cubic zinc selenide, +1% uniaxial strain along [110], other dimensions held
functional: HSE06
computed smallest direct gap: 2.366 eV
expt.: unstrained ZnSe (zincblende, F-43m): band gap 2.7 eV (298 K)

zinc-blende AlP [F-43m], -3% biaxial strain in the (111) plane
functional: GFN1-xTB (tight binding)
energy relative to the unstrained cell: 19.76 meV/atom
mean in-plane stress, positive in tension: -5.199 GPa

AgBSiO4 [I-4]
functional: PBEsol
formation energy: -2.11 eV/atom

InPd3 [Pm-3m], +2% uniaxial strain along [001], other dimensions held
functional: LDA
remark: without LO-TO splitting
highest zone-center phonon frequency: 204 cm-1

AuBa2Sb [R-3m]
functional: r²SCAN
density: 6.979 g/cm³
mean distance to the nearest neighbour: 3.578 Å
lattice constant a: 5.842 Å
lattice constant c: 14.33 Å
mean distance from the Sb site to its 6 nearest neighbours: 3.578 Å

La3ZnIn2 [P4/mmm]
functional: LDA
formation energy: -0.46 eV/atom

Rb2LiTlCl6 [Fm-3m]
functional: PET-OMat-S (machine-learned potential)
volume: 28.5 Å³/atom

KCsAs2O4 [C2]
functional: LDA
formation energy: -1.58 eV/atom